Computed values

Hf3Ir5B2 [P4/mbm], r2SCAN structure; r²SCAN + SOC; Fermi velocity averaged over the Fermi surface 7.62 ×10⁵ m/s
LuOs2Si2 [I4/mmm], r2SCAN structure; r²SCAN + SOC; Fermi velocity averaged over the Fermi surface 5.04 ×10⁵ m/s
ZrNiBi [F-43m], r2SCAN structure; PBEsol; Fermi velocity averaged over the Fermi surface 4.39 ×10⁵ m/s
ScRuP [P-62m], r2SCAN structure; LAK; Fermi velocity averaged over the Fermi surface 5.93 ×10⁵ m/s